Formula, Case, Method, Remark, Result
reaction Al(CH3)2(Cp)* → Al(CH3)(Cp)* + CH3* on Al-terminated θ-CuAl2(001), -, harmonic transition-state theory on rev-vdW-DF2, this method missed its lab check on barriers; a bond is so stretched that an adsorbate may be little more than its pieces, "log10 of the reverse rate coefficient in s⁻¹ per surface site at 300 °C, for unit coverages of the reacting species 8.4"
surface reaction Si2H6(ads) + Cl(ads) → SiH3SiH2(ads) + HCl(ads) on Si-terminated TiSi(210) (lattice parameters b < c < a), -, harmonic transition-state theory on r2SCAN+rVV10//rev-vdW-DF2, "the same calculation in rev-vdW-DF2 missed its lab check on barriers; the barrier may be too low, as DFT didn't follow the whole path; the barrier may be far too high, as the path may not begin at the reactant's lowest pose", "log10 of the reverse rate coefficient in s⁻¹ per surface site at 300 °C, for unit coverages of the reacting species 1.4"
reaction Mo((CH3)3CNH)((CH3)3CN)(NH2)* → Mo((CH3)3CNH)((CH3)3CN)(NH)* + H* on Mo/N-terminated β-Mo2N(001), -, harmonic transition-state theory on rev-vdW-DF2, this method missed its lab check on barriers, "log10 of the reverse rate coefficient in s⁻¹ per surface site at 300 °C, for unit coverages of the reacting species 2.2"
reaction SiHF3* → SiF3* + H* on Ru/Si-terminated CsCl-type RuSi(110), -, harmonic transition-state theory on rev-vdW-DF2, "this method missed its lab check on barriers; the path may rise further; it probably has a faster way to split; only an estimate, as no saddle converged", "log10 of the reverse rate coefficient in s⁻¹ per surface site at 300 °C, for unit coverages of the reacting species 3.8; log10 of the reactive sticking coefficient at 300 °C -1.9"
step in which adsorbed NH3 and adsorbed F react to give adsorbed NH2 and adsorbed HF on W(110), -, harmonic transition-state theory on rev-vdW-DF2, this method missed its lab check on barriers, "log10 of the reverse rate coefficient in s⁻¹ per surface site at 300 °C, for unit coverages of the reacting species 9.3"
the reaction Mo(CH3)I3* → MoI3* + CH3* on Mo(110), -, harmonic transition-state theory on rev-vdW-DF2, this method missed its lab check on barriers; a bond is so stretched that an adsorbate may be little more than its pieces; DFT didn't follow the whole path; the saddle is mainly another motion than the bond's breaking; further bonds break past the saddle, "log10 of the reverse rate coefficient in s⁻¹ per surface site at 300 °C, for unit coverages of the reacting species 3.0"
the reaction SiBr4* → SiBr3* + Br* on Si-terminated tetragonal MoSi2(112), -, harmonic transition-state theory on RPBE//rev-vdW-DF2, -, "log10 of the reverse rate coefficient in s⁻¹ per surface site at 300 °C, for unit coverages of the reacting species -4.8; log10 of the reactive sticking coefficient at 300 °C -10.4"
CH3CH(CH3)C(CH3)CH3(ads) → CH3C(CH3)C(CH3)CH3(ads) + H(ads) on the Ru(10-11) surface, -, harmonic transition-state theory on optB88-vdW//rev-vdW-DF2, the same calculation in rev-vdW-DF2 missed its lab check on barriers, "log10 of the reverse rate coefficient in s⁻¹ per surface site at 300 °C, for unit coverages of the reacting species 7.0"
SiCl2I2(ads) → SiCl2I(ads) + I(ads) on CoSi(100) with mixed Co/Si termination, -, harmonic transition-state theory on r2SCAN+rVV10//rev-vdW-DF2, the same calculation in rev-vdW-DF2 missed its lab check on barriers; the slab's lower magnetic state isn't used, "log10 of the reverse rate coefficient in s⁻¹ per surface site at 300 °C, for unit coverages of the reacting species -3.0; log10 of the reactive sticking coefficient at 300 °C 0.0"
reaction AlH2(acac)* → AlH(acac)* + H* on Al/Sc-terminated Al3Sc(111), acac: acetylacetonate, harmonic transition-state theory on RPBE//rev-vdW-DF2, -, "log10 of the reverse rate coefficient in s⁻¹ per surface site at 300 °C, for unit coverages of the reacting species 1.3; log10 of the reactive sticking coefficient at 300 °C -7.7"
NH2* + O* → NH* + OH* over the Al-terminated γ-TiAl (110) surface, -, harmonic transition-state theory on RPBE//rev-vdW-DF2, the saddle has no imaginary mode on a rigid slab, "log10 of the reverse rate coefficient in s⁻¹ per surface site at 300 °C, for unit coverages of the reacting species 8.9"
reaction Si2H6* → 2 SiH3* on Si-terminated C54-TiSi2(111) precovered with 3.7 N(CH3)2 per nm², surface cell area 1.36 nm², harmonic transition-state theory on RPBE//rev-vdW-DF2, "the layer rearranges into a higher form than its reference, and a lower one may exist", "log10 of the reverse rate coefficient in s⁻¹ per surface site at 300 °C, for unit coverages of the reacting species 7.4; log10 of the probability of reaction per impinging gas molecule at 300 °C, provided the layer does not block it -20.7"
the reaction SiI3N(C(CH3)(NCH3))(CH3)* → SiI2N(C(CH3)(NCH3))(CH3)* + I* on Sc/Si-terminated ScSi(010) (axes c < a < b), -, harmonic transition-state theory on r2SCAN+rVV10//rev-vdW-DF2, "the same calculation in rev-vdW-DF2 missed its lab check on barriers; the program warned about an electronic state; it probably has a faster way to split; no saddle, as the path falls straight to the products; a reactant or product has no intact minimum; further bonds break past the saddle", "log10 of the reverse rate coefficient in s⁻¹ per surface site at 300 °C, for unit coverages of the reacting species -8.4"
"decomposition SiClI2* → SiI2* + Cl* over MnP-structured RhSi (011), Si termination, axes b < a < c", -, harmonic transition-state theory on rev-vdW-DF2, this method missed its lab check on barriers; a reactant or product has no intact minimum, "log10 of the reverse rate coefficient in s⁻¹ per surface site at 300 °C, for unit coverages of the reacting species 5.6"
CH2CH2I(ads) → CH2CHI(ads) + H(ads) on the Rh(111) surface, -, harmonic transition-state theory on rev-vdW-DF2, "this method missed its lab check on barriers; only an estimate, as no saddle converged; a reactant or product has no intact minimum", "log10 of the reverse rate coefficient in s⁻¹ per surface site at 300 °C, for unit coverages of the reacting species 8.4"
dissociation of adsorbed RuH(PF3)3 into adsorbed RuH(PF3)2 and PF3 on the Al-terminated RuAl(100) surface, -, harmonic transition-state theory on optB88-vdW//rev-vdW-DF2, "the same calculation in rev-vdW-DF2 missed its lab check on barriers; an adsorbate has partly split; only an estimate, as no saddle converged", "log10 of the reverse rate coefficient in s⁻¹ per surface site at 300 °C, for unit coverages of the reacting species -3.4"
SiH3F(ads) → SiH2F(ads) + H(ads) on Ti5Si3(0001) with mixed Si/Ti termination, -, harmonic transition-state theory on RPBE//rev-vdW-DF2, "the program warned about an electronic state; its magnetic state may differ from rev-vdW-DF2's; the saddle has no imaginary mode on a rigid slab; the barrier may be too low, as DFT didn't follow the whole path; it probably has a faster way to split; the saddle is mainly another motion than the bond's breaking", "log10 of the reverse rate coefficient in s⁻¹ per surface site at 300 °C, for unit coverages of the reacting species 0.0"
reaction SiC* → C* + Si* on Si-terminated TaSi2(10-12), -, harmonic transition-state theory on optB88-vdW//rev-vdW-DF2, the same calculation in rev-vdW-DF2 missed its lab check on barriers; the surface itself rearranges; the saddle has no imaginary mode on a rigid slab, "log10 of the reverse rate coefficient in s⁻¹ per surface site at 300 °C, for unit coverages of the reacting species 10.3"
AlHI2(ads) → AlI2(ads) + H(ads) on IrAl(110) with mixed Al/Ir termination, -, harmonic transition-state theory on r2SCAN+rVV10//rev-vdW-DF2, the same calculation in rev-vdW-DF2 missed its lab check on barriers, "log10 of the reverse rate coefficient in s⁻¹ per surface site at 300 °C, for unit coverages of the reacting species 10.4; log10 of the reactive sticking coefficient at 300 °C 0.0"
"BN* + * → B* + N* on Si-terminated CoSi2(111), with * a surface site", -, harmonic transition-state theory on RPBE//rev-vdW-DF2, the surface itself rearranges; the saddle has no imaginary mode on a rigid slab, "log10 of the reverse rate coefficient in s⁻¹ per surface site at 300 °C, for unit coverages of the reacting species 10.6"